First-principles data

Ag16Cu8IrO4(PO4)7 in P1 | DFT (r2SCAN) | density: 6.39 g/cm³ | energy above competing phases: 108 meV/atom | cohesive energy: 4.23 eV/atom
La2Ga4O9 in Pbam | r2SCAN+rVV10 | density: 5.95 g/cm³ | energy above competing phases: 114 meV/atom | cohesive energy: 5.71 eV/atom
Ag$_2$CdSiSe$_3$S in Cm | r2SCAN+rVV10 | density: 5.33 g/cm³ | energy above competing phases: 43 meV/atom | cohesive energy: 3.40 eV/atom
Zr$_2$Au$_3$ in P4/nmm | DFT (r2SCAN) | density: 13.36 g/cm³ | energy above competing phases: 20 meV/atom | cohesive energy: 4.96 eV/atom | states at Fermi level: 0.41 per eV per atom
Hf$_2$OsRh in Fm-3m | DFT (r2SCAN) | density: 15.75 g/cm³ | energy above competing phases: 39 meV/atom | cohesive energy: 7.39 eV/atom | states at Fermi level: 0.80 per eV per atom
Cs4ZrTe4 in P42/nmc | r2SCAN+rVV10 | density: 4.11 g/cm³ | energy above competing phases: -16 meV/atom | cohesive energy: 3.41 eV/atom
ScAlN$_2$ in Pmc2$_1$ | r2SCAN+rVV10 | density: 3.44 g/cm³ | energy above competing phases: 210 meV/atom | cohesive energy: 6.14 eV/atom
Na$_2$ZrSe$_3$ in C2/m | r2SCAN+rVV10 | density: 4.40 g/cm³ | energy above competing phases: -81 meV/atom | cohesive energy: 4.27 eV/atom
rock-salt ScSb in Fm-3m | r2SCAN+rVV10 | density: 5.50 g/cm³ | energy above competing phases: -198 meV/atom | cohesive energy: 4.64 eV/atom | states at Fermi level: 0.15 per eV per atom; vs lab value: cohesive energy 774 kJ/mol (heats of formation)
BaSn$_3$O$_4$ in P-62c | r2SCAN+rVV10 | density: 6.10 g/cm³ | energy above competing phases: 48 meV/atom | cohesive energy: 4.92 eV/atom
CsTmZnTe$_3$ in Cmcm | r2SCAN+rVV10 | density: 5.95 g/cm³ | energy above competing phases: -26 meV/atom; vs lab value: density 5.955 g/cm³ (orthorhombic, 153 K, calculated from X-ray cell)
BaAgScTe3 in Cmcm | DFT (r2SCAN) | density: 6.01 g/cm³ | energy above competing phases: 24 meV/atom | cohesive energy: 3.97 eV/atom
CuIn3 in P21/m | DFT (r2SCAN) | density: 7.86 g/cm³ | energy above competing phases: 75 meV/atom | cohesive energy: 2.76 eV/atom | states at Fermi level: 0.39 per eV per atom
RbAlO$_2$ in Pbca | DFT (r2SCAN) | density: 3.89 g/cm³ | energy above competing phases: -161 meV/atom | cohesive energy: 5.29 eV/atom
Ti$_5$Ni$_2$Zn$_4$ in Pbam | DFT (r2SCAN) | density: 6.43 g/cm³ | energy above competing phases: -4 meV/atom | cohesive energy: 3.84 eV/atom | states at Fermi level: 0.65 per eV per atom
chalcopyrite BeSiAs$_2$ | DFT (r2SCAN) | density: 4.09 g/cm³ | energy above competing phases: -116 meV/atom | cohesive energy: 3.84 eV/atom
LiV$_{54}$ in P4/mmm, spin polarisation off | DFT (r2SCAN) | density: 6.27 g/cm³ | cohesive energy: 4.55 eV/atom | states at Fermi level: 1.393 per eV per atom
Mg$_5$Ir$_3$O$_{12}$ in P-62m | DFT (r2SCAN) | density: 7.13 g/cm³ | energy above competing phases: 151 meV/atom | cohesive energy: 4.99 eV/atom | states at Fermi level: 0.17 per eV per atom
ZrTeS in P21/m | r2SCAN+rVV10 | density: 4.94 g/cm³ | energy above competing phases: 14 meV/atom | cohesive energy: 5.27 eV/atom
Tm$_3$Mg$_2$Al in Cmmm | DFT (r2SCAN) | density: 6.53 g/cm³ | energy above competing phases: 6 meV/atom | states at Fermi level: 0.73 per eV per atom
Ba2NdTaO6 in Fm-3m | DFT (r2SCAN) | density: 7.19 g/cm³ | energy above competing phases: 15 meV/atom
CaAgP in P-62m | DFT (r2SCAN) | density: 4.98 g/cm³ | energy above competing phases: -21 meV/atom | cohesive energy: 3.66 eV/atom | states at Fermi level: 0.00 per eV per atom
half-Heusler MgAuSn | DFT (r2SCAN) | density: 8.46 g/cm³ | energy above competing phases: -66 meV/atom | cohesive energy: 3.27 eV/atom | states at Fermi level: 0.33 per eV per atom
BiScS3 in Pnma | r2SCAN+rVV10 | density: 5.01 g/cm³ | energy above competing phases: 8 meV/atom | cohesive energy: 4.51 eV/atom